Q: What does PET-MAD, anharmonic (SCPH), static frequency at 300 K, on a structure that the potential relaxed and DFT didn't give for Ti3Sn2O10 [Cmm2] (temperature: 300)?
A: The static frequency of the lowest optical mode at Γ at 300 K by SCPH in a learned potential is 56 cm⁻¹.